Computed values

Crystal	Space group	System	Theory	Defect formation energy [eV]
rhombohedral ordered Sr0.5Ca0.5O	R-3m	neutral vacant Ca site (Va_Ca), Ca-rich	r²SCAN	8.93